We ran optB88-vdW//r2SCAN+rVV10 on the reaction MoH(C5H5)2* + H2 → MoH2(C5H5)2* + H* (with that H on an atom that held the fragment) on O-MoH(C<sub>5</sub>H<sub>5</sub>)<sub>2</sub>*-modified a-HfO<sub>2</sub> (6.7 OH per square nanometre), the chemisorbed product of O-H* + MoCp2H2 → O-MoH(C<sub>5</sub>H<sub>5</sub>)<sub>2</sub>* + H<sub>2</sub> (lateral cell area: 1.19 nm²) (remark: not checked against measurements; a product has no bond to the surface, and might desorb; one patch of a glass that a learned potential made; other bonds change too) and found that its adsorbed-product state energy with respect to the isolated reactants is -0.88 eV.